Cs2ZrI6 in Fm-3m, -1.6% biaxial strain in the (001) plane
functional: PBE0@PBE
calculated minimum direct band gap: 3.544 eV

Mo₂TaN₃ in P6₃/mmc
functional: LDA (VWN)
DOS near EF (about ±0.4 eV): 0.416 states/eV per atom

ZrSi₂ (zirconium disilicide) in Fddd, ε_biax = +1.5% in the (001) plane
functional: DFT-PBEsol
lattice parameter along the a axis: 5.139 Å
b lattice parameter: 8.717 Å
lattice constant c: 8.900 Å
ρ: 4.911 g/cc
average nearest-neighbor distance ⟨dNN⟩: 2.648 Å
shortest Zr nearest-neighbour distance: 2.699 Å
lab value: unstrained ZrSi2 (Cmcm): density 4.9 g/cm³ (theoretical density)

Al₂TeSe, sheet
functional: DFT-PBE
remark: without LO-TO splitting
ω_max(Γ): 434 1/cm

K₂ReI₆ (potassium hexaiodorhenate(IV)) in Fm-3m
functional: AM05
net spin moment: 0.33 μB per atom

Pb4C3Ge in P-4m2, at 2 GPa
functional: DFT-r2SCAN
relative volume change: -2.612 %

In3Ga2N5 in C2/m
functional: DFT-PBEsol
remark: doubtful: the gap is so narrow that the bands may be inverted
conduction-band effective mass: 0.22 m0

InAuO₂ in P3m1
functional: MACE-MPA-0 (machine-learned potential)
elastic tensor component C11: 99.64 GPa
elastic tensor component C12: 95.87 GPa
elastic tensor component C13: 27.64 GPa
elastic tensor component C33: 39.02 GPa
elastic tensor component C44: -1.04 GPa

V₄C₃N in Pm-3m
functional: GFN1-xTB (tight binding)
polycrystalline shear modulus in the Voigt-Reuss-Hill approximation: 112.4 GPa
Hill-averaged Young's modulus: 285.8 GPa
elastic tensor component C11: 394.8 GPa
elastic tensor component C12: 114.9 GPa
elastic tensor component C44: 97.05 GPa

GaInO₃ II, ε_biax = +2% in the (0001) plane
functional: DFT-PBEsol
conduction-band effective mass: 0.18 m0

Ge3N2P2 in Pm, +2% biaxial strain in the (001) plane
functional: DFT-PBE
lattice parameter along the a axis: 8.046 Å
b lattice parameter: 3.338 Å
lattice constant c: 9.107 Å
ρ: 4.355 g/cc
average nearest-neighbor distance ⟨dNN⟩: 2.045 Å
shortest P nearest-neighbour distance: 2.269 Å

GeSiAs2O in Cc, -2.4% biaxial strain in the (100) plane
functional: DFT-PBEsol
lattice parameter along the a axis: 10.60 Å
b lattice parameter: 6.190 Å
lattice constant c: 5.950 Å
ρ: 4.536 g/cc
average nearest-neighbor distance ⟨dNN⟩: 1.988 Å
shortest As nearest-neighbour distance: 2.374 Å